DFT results

crystal  functional  C-H distance in the transition state (breaking bond) [Å]  H-O distance in the transition state (forming bond) [Å]  magnitude of the transition state's imaginary frequency (rigid slab) [cm-1]  net Bader charge on the adsorbate in the transition state [e]  zero-point correction to the forward barrier [eV]
step in which adsorbed CHCHCCHCHC and adsorbed O react to give adsorbed CCHCHCCHC and adsorbed OH on Ru(10-11)  rev-vdW-DF2  1.38  1.33  1594  -1.93  -0.13